| Formula | Symmetry | Case | Method | Remark | Net spin moment of the cell [μB] | Largest spin moment on one atom [μB] |
|---|---|---|---|---|---|---|
| Cd3MgTe4 | I-42m | In replacing Cd (In_{Cd}) (site 1 of 2), 1 in 12 | PBEsol | doubtful | 0.500 | 0.114 |